Simulation summary

Task: estimate the r²SCAN result for AlAsGaP in #160.
Answer: calculated direct gap Eg^dir 1.77 eV

Q: What does HSE give for Cd(C5H3O2N2)(N3) in #14?
A: The calculated direct gap Eg^dir is 3.62 eV.